excess hydrogen atom in a-Ta50C25N25, mean over cells; r²SCAN on a learned potential's geometries (remark: the chain of hops may not join up in DFT; a learned potential made the glass); mean hop length along the easiest endless path: 1.9 Å